[DFT-PBEsol] cubic SnHf₃ (Pm3̄n): frequency of the lowest Γ-point optical mode (negative values denote imaginary frequencies) = 71.79 1/cm